Relaxed structures from a DFT study of cyclo[C(CH2O)CHCHCHCH] adsorbed on Pt(111)

They can include metastable forms and reference structures, such as a clean host or a free molecule. Learned potentials proposed many of the starting structures, and made any amorphous part.

A slab (C6H6OPt76), relaxed in rev-vdW-DF2 with the first 38 atoms held:
89
Lattice="12.1874 0 0 -6.0937 10.5546 0 0 0 25" pbc="T T F"
Pt 0 0 6
Pt 4.811 0.555 6
Pt 9.622 1.111 6
Pt 2.245 1.667 6
Pt 7.056 2.222 6
Pt -0.321 2.777 6
Pt 4.49 3.333 6
Pt 9.301 3.889 6
Pt 1.924 4.444 6
Pt 6.735 5 6
Pt -0.641 5.555 6
Pt 4.169 6.111 6
Pt -3.207 6.666 6
Pt 1.604 7.222 6
Pt 6.414 7.777 6
Pt -0.962 8.333 6
Pt 3.849 8.888 6
Pt -3.528 9.444 6
Pt 1.283 9.999 6
Pt 3.207 0.37 8.283
Pt 8.018 0.926 8.283
Pt 0.641 1.481 8.283
Pt 5.452 2.037 8.283
Pt 10.263 2.592 8.283
Pt 2.886 3.148 8.283
Pt 7.697 3.703 8.283
Pt 0.321 4.259 8.283
Pt 5.132 4.814 8.283
Pt -2.245 5.37 8.283
Pt 2.566 5.925 8.283
Pt 7.377 6.481 8.283
Pt 0 7.036 8.283
Pt 4.811 7.592 8.283
Pt -2.566 8.147 8.283
Pt 2.245 8.703 8.283
Pt -5.132 9.258 8.283
Pt -0.321 9.814 8.283
Pt 4.49 10.369 8.283
Pt 1.608 0.179 10.521
Pt 6.417 0.731 10.529
Pt 11.237 1.293 10.517
Pt 3.847 1.845 10.524
Pt 8.671 2.402 10.529
Pt 6.09 3.513 10.53
Pt 8.345 5.173 10.529
Pt 5.77 6.281 10.522
Pt -4.159 7.944 10.528
Pt 5.455 9.056 10.53
Pt 2.891 10.173 10.53
Pt 1.298 2.988 10.586
Pt -1.263 4.1 10.584
Pt 3.496 4.623 10.589
Pt 0.963 5.734 10.581
Pt -1.574 6.831 10.615
Pt 3.186 7.399 10.555
Pt 0.636 8.496 10.596
Pt -1.912 9.6 10.557
Pt 4.82 0.587 12.816
Pt 9.623 1.091 12.826
Pt 2.264 1.605 12.82
Pt 7.068 2.215 12.828
Pt -0.347 2.672 12.795
Pt 4.533 3.309 12.829
Pt 9.271 3.858 12.822
Pt 6.747 4.985 12.835
Pt 4.241 6.118 12.803
Pt -3.239 6.648 12.822
Pt 6.425 7.769 12.831
Pt 3.874 8.887 12.829
Pt -3.553 9.428 12.815
Pt 1.314 10.029 12.819
Pt 6.101 10.521 12.827
Pt 1.64 7.239 12.906
Pt -0.979 8.412 12.911
Pt 1.969 4.381 13.003
Pt -0.664 5.515 12.992
C 1.365 6.611 14.897
O -0.974 8.494 14.921
C 1.153 4.236 15.03
C -0.21 4.821 15.026
C 2.097 5.317 14.99
C -0.085 6.251 14.996
H 1.357 3.245 15.438
H -1.071 4.287 15.432
H 3.12 5.254 15.364
H -2.111 6.818 15.448
C -1.085 7.242 15.535
H 1.712 7.452 15.511
H -0.872 7.401 16.614

A slab (C6H6OPt76), relaxed in rev-vdW-DF2 with the first 38 atoms held:
89
Lattice="12.1874 0 0 -6.0937 10.5546 0 0 0 25" pbc="T T F"
Pt 0 0 6
Pt 4.811 0.555 6
Pt 9.622 1.111 6
Pt 2.245 1.667 6
Pt 7.056 2.222 6
Pt -0.321 2.777 6
Pt 4.49 3.333 6
Pt 9.301 3.889 6
Pt 1.924 4.444 6
Pt 6.735 5 6
Pt -0.641 5.555 6
Pt 4.169 6.111 6
Pt -3.207 6.666 6
Pt 1.604 7.222 6
Pt 6.414 7.777 6
Pt -0.962 8.333 6
Pt 3.849 8.888 6
Pt -3.528 9.444 6
Pt 1.283 9.999 6
Pt 3.207 0.37 8.283
Pt 8.018 0.926 8.283
Pt 0.641 1.481 8.283
Pt 5.452 2.037 8.283
Pt 10.263 2.592 8.283
Pt 2.886 3.148 8.283
Pt 7.697 3.703 8.283
Pt 0.321 4.259 8.283
Pt 5.132 4.814 8.283
Pt -2.245 5.37 8.283
Pt 2.566 5.925 8.283
Pt 7.377 6.481 8.283
Pt 0 7.036 8.283
Pt 4.811 7.592 8.283
Pt -2.566 8.147 8.283
Pt 2.245 8.703 8.283
Pt -5.132 9.258 8.283
Pt -0.321 9.814 8.283
Pt 4.49 10.369 8.283
Pt 1.628 0.177 10.525
Pt 11.223 1.275 10.506
Pt 3.855 1.853 10.523
Pt 8.657 2.41 10.534
Pt 1.286 2.969 10.531
Pt 6.085 3.528 10.528
Pt -1.278 4.083 10.518
Pt 8.346 5.192 10.533
Pt 5.768 6.298 10.526
Pt -4.147 7.96 10.536
Pt 5.465 9.064 10.517
Pt 6.423 0.735 10.557
Pt 3.489 4.628 10.609
Pt 0.977 5.774 10.576
Pt -1.566 6.848 10.634
Pt 3.186 7.413 10.586
Pt 0.644 8.526 10.572
Pt -1.891 9.597 10.591
Pt 2.87 10.184 10.557
Pt 0.038 0.012 12.824
Pt 4.792 0.641 12.81
Pt 9.639 1.136 12.829
Pt 2.251 1.677 12.817
Pt 7.061 2.271 12.834
Pt -0.34 2.709 12.752
Pt 9.294 3.891 12.823
Pt 6.759 5.015 12.836
Pt -0.656 5.512 12.839
Pt -3.239 6.667 12.843
Pt 6.457 7.792 12.838
Pt 3.961 8.939 12.8
Pt -3.538 9.471 12.843
Pt 4.533 3.359 12.852
Pt 2.011 4.479 12.874
Pt 4.264 6.138 12.852
Pt 1.314 10.09 12.91
Pt 1.703 7.297 12.953
Pt -0.993 8.368 13.002
O 0.701 4.701 14.531
C 1.07 9.472 14.907
C 0.859 7.09 14.997
C -0.506 7.682 15.002
C 1.801 8.172 14.975
C -0.374 9.111 14.988
H -1.356 7.142 15.423
H 2.823 8.101 15.35
H -1.124 9.803 15.37
C 1.096 5.691 15.489
H 1.429 10.3 15.53
H 2.157 5.547 15.75
H 0.479 5.51 16.39

A slab (C6H6OPt76), relaxed in rev-vdW-DF2 with the first 38 atoms held:
89
Lattice="12.1874 0 0 -6.0937 10.5546 0 0 0 25" pbc="T T F"
Pt 0 0 6
Pt 4.811 0.555 6
Pt 9.622 1.111 6
Pt 2.245 1.667 6
Pt 7.056 2.222 6
Pt -0.321 2.777 6
Pt 4.49 3.333 6
Pt 9.301 3.889 6
Pt 1.924 4.444 6
Pt 6.735 5 6
Pt -0.641 5.555 6
Pt 4.169 6.111 6
Pt -3.207 6.666 6
Pt 1.604 7.222 6
Pt 6.414 7.777 6
Pt -0.962 8.333 6
Pt 3.849 8.888 6
Pt -3.528 9.444 6
Pt 1.283 9.999 6
Pt 3.207 0.37 8.283
Pt 8.018 0.926 8.283
Pt 0.641 1.481 8.283
Pt 5.452 2.037 8.283
Pt 10.263 2.592 8.283
Pt 2.886 3.148 8.283
Pt 7.697 3.703 8.283
Pt 0.321 4.259 8.283
Pt 5.132 4.814 8.283
Pt -2.245 5.37 8.283
Pt 2.566 5.925 8.283
Pt 7.377 6.481 8.283
Pt 0 7.036 8.283
Pt 4.811 7.592 8.283
Pt -2.566 8.147 8.283
Pt 2.245 8.703 8.283
Pt -5.132 9.258 8.283
Pt -0.321 9.814 8.283
Pt 4.49 10.369 8.283
Pt 1.608 0.197 10.525
Pt 6.41 0.734 10.525
Pt 11.237 1.318 10.538
Pt 3.852 1.859 10.536
Pt 8.658 2.415 10.53
Pt 6.086 3.521 10.55
Pt -1.295 4.076 10.53
Pt -1.612 6.828 10.531
Pt -4.17 7.953 10.523
Pt 5.454 9.087 10.526
Pt -1.921 9.616 10.513
Pt 2.887 10.197 10.524
Pt 1.304 3.008 10.579
Pt 3.54 4.65 10.584
Pt 8.277 5.178 10.597
Pt 0.988 5.728 10.619
Pt 5.752 6.292 10.591
Pt 3.213 7.404 10.596
Pt 0.661 8.489 10.562
Pt 0.01 0.053 12.834
Pt 4.813 0.494 12.819
Pt 9.634 1.159 12.833
Pt 2.236 1.635 12.819
Pt 7.087 2.192 12.814
Pt -0.302 2.81 12.839
Pt 4.522 3.211 12.833
Pt 9.294 3.899 12.842
Pt -0.677 5.535 12.82
Pt -3.243 6.662 12.839
Pt 6.462 7.862 12.796
Pt -1.006 8.326 12.809
Pt 3.86 9.023 12.819
Pt -3.518 9.445 12.819
Pt 1.285 10.031 12.82
Pt 4.172 6.322 12.94
Pt 1.506 7.254 12.913
Pt 2.055 4.403 13.028
Pt 6.671 4.943 13.019
C 4.449 3.78 14.825
C 3.145 4.546 14.899
C 5.597 4.758 14.898
O 1.399 7.145 14.915
C 3.538 5.974 15.013
C 4.965 6.083 14.999
H 5.503 6.972 15.334
H 4.527 2.866 15.424
H 3.192 8.023 15.521
H 2.369 4.171 15.581
H 6.439 4.516 15.56
C 2.638 7.057 15.557
H 2.423 6.829 16.623

A slab (C6H6OPt76), relaxed in rev-vdW-DF2 with the first 38 atoms held:
89
Lattice="12.1874 0 0 -6.0937 10.5546 0 0 0 25" pbc="T T F"
Pt 0 0 6
Pt 4.811 0.555 6
Pt 9.622 1.111 6
Pt 2.245 1.667 6
Pt 7.056 2.222 6
Pt -0.321 2.777 6
Pt 4.49 3.333 6
Pt 9.301 3.889 6
Pt 1.924 4.444 6
Pt 6.735 5 6
Pt -0.641 5.555 6
Pt 4.169 6.111 6
Pt -3.207 6.666 6
Pt 1.604 7.222 6
Pt 6.414 7.777 6
Pt -0.962 8.333 6
Pt 3.849 8.888 6
Pt -3.528 9.444 6
Pt 1.283 9.999 6
Pt 3.207 0.37 8.283
Pt 8.018 0.926 8.283
Pt 0.641 1.481 8.283
Pt 5.452 2.037 8.283
Pt 10.263 2.592 8.283
Pt 2.886 3.148 8.283
Pt 7.697 3.703 8.283
Pt 0.321 4.259 8.283
Pt 5.132 4.814 8.283
Pt -2.245 5.37 8.283
Pt 2.566 5.925 8.283
Pt 7.377 6.481 8.283
Pt 0 7.036 8.283
Pt 4.811 7.592 8.283
Pt -2.566 8.147 8.283
Pt 2.245 8.703 8.283
Pt -5.132 9.258 8.283
Pt -0.321 9.814 8.283
Pt 4.49 10.369 8.283
Pt 1.604 0.195 10.523
Pt 6.423 0.737 10.522
Pt 11.223 1.289 10.525
Pt 3.869 1.867 10.537
Pt 8.666 2.401 10.531
Pt 1.289 2.966 10.531
Pt 3.518 4.627 10.537
Pt 3.198 7.37 10.538
Pt 0.647 8.496 10.53
Pt -1.916 9.629 10.526
Pt 2.891 10.156 10.517
Pt 6.123 3.562 10.601
Pt -1.278 4.076 10.559
Pt 8.353 5.187 10.568
Pt 0.905 5.722 10.615
Pt 5.801 6.275 10.636
Pt -1.599 6.841 10.552
Pt -4.183 7.966 10.561
Pt 5.457 9.036 10.562
Pt 0.006 0.018 12.813
Pt 4.821 0.576 12.829
Pt 9.629 1.011 12.815
Pt 2.263 1.692 12.83
Pt 7.05 2.142 12.808
Pt -0.271 2.74 12.818
Pt 4.506 3.345 12.838
Pt 9.364 3.718 12.821
Pt 4.143 6.08 12.831
Pt -3.173 6.81 12.801
Pt -0.926 8.373 12.815
Pt 3.816 8.851 12.819
Pt -3.506 9.535 12.804
Pt 1.29 9.962 12.827
Pt 1.906 4.445 12.855
Pt 1.564 7.193 12.856
Pt 6.377 7.83 12.923
Pt 6.88 4.961 13.055
Pt -0.77 5.522 13.11
C 9.288 4.1 14.869
C -2.094 5.365 14.89
C -3.105 6.466 14.862
O 6.468 7.937 14.935
C 7.85 4.458 15.037
C 7.735 5.879 15.052
H 9.667 3.219 15.399
H -2.89 7.42 15.354
H 7.136 3.775 15.502
H -1.255 5.438 15.6
H 5.664 6.117 15.589
C 6.602 6.71 15.599
H 6.836 6.959 16.657

A slab (C6H6OPt76), relaxed in rev-vdW-DF2 with the first 38 atoms held:
89
Lattice="12.1874 0 0 -6.0937 10.5546 0 0 0 25" pbc="T T F"
Pt 0 0 6
Pt 4.811 0.555 6
Pt 9.622 1.111 6
Pt 2.245 1.667 6
Pt 7.056 2.222 6
Pt -0.321 2.777 6
Pt 4.49 3.333 6
Pt 9.301 3.889 6
Pt 1.924 4.444 6
Pt 6.735 5 6
Pt -0.641 5.555 6
Pt 4.169 6.111 6
Pt -3.207 6.666 6
Pt 1.604 7.222 6
Pt 6.414 7.777 6
Pt -0.962 8.333 6
Pt 3.849 8.888 6
Pt -3.528 9.444 6
Pt 1.283 9.999 6
Pt 3.207 0.37 8.283
Pt 8.018 0.926 8.283
Pt 0.641 1.481 8.283
Pt 5.452 2.037 8.283
Pt 10.263 2.592 8.283
Pt 2.886 3.148 8.283
Pt 7.697 3.703 8.283
Pt 0.321 4.259 8.283
Pt 5.132 4.814 8.283
Pt -2.245 5.37 8.283
Pt 2.566 5.925 8.283
Pt 7.377 6.481 8.283
Pt 0 7.036 8.283
Pt 4.811 7.592 8.283
Pt -2.566 8.147 8.283
Pt 2.245 8.703 8.283
Pt -5.132 9.258 8.283
Pt -0.321 9.814 8.283
Pt 4.49 10.369 8.283
Pt 1.605 0.181 10.533
Pt 3.847 1.848 10.529
Pt 3.532 4.615 10.526
Pt 0.962 5.733 10.525
Pt -1.603 6.852 10.523
Pt 3.222 7.383 10.529
Pt -4.174 7.957 10.528
Pt 0.642 8.517 10.527
Pt 5.455 9.053 10.528
Pt -1.919 9.634 10.533
Pt 2.889 10.164 10.514
Pt 6.437 0.774 10.592
Pt 11.239 1.301 10.551
Pt 8.658 2.411 10.586
Pt 1.252 2.959 10.584
Pt 6.115 3.504 10.6
Pt -1.304 4.059 10.594
Pt 8.35 5.165 10.58
Pt 5.802 6.249 10.576
Pt 4.788 0.534 12.836
Pt 9.654 1.007 12.759
Pt 2.249 1.65 12.829
Pt 4.434 3.328 12.812
Pt 1.935 4.463 12.824
Pt -0.609 5.598 12.806
Pt 4.17 6.106 12.839
Pt -3.185 6.736 12.798
Pt 1.621 7.213 12.827
Pt 6.416 7.786 12.841
Pt -0.947 8.345 12.83
Pt 3.857 8.849 12.831
Pt -3.53 9.451 12.833
Pt 1.285 9.947 12.82
Pt 6.114 10.516 12.822
Pt -0.305 2.771 12.943
Pt 9.316 3.912 12.938
Pt 7.027 2.175 13.011
Pt 6.719 5.048 12.959
O -0.545 3.005 14.936
C 7.235 4.479 14.929
C 7.925 2.199 15.013
C 9.155 3.035 14.98
C 6.782 3.063 15.017
C 8.73 4.411 14.968
H -2.849 5.236 15.342
H 7.939 1.185 15.416
H 10.432 1.367 15.38
H 5.801 2.79 15.406
C 10.477 2.474 15.495
H 6.738 5.216 15.571
H 10.538 2.691 16.584
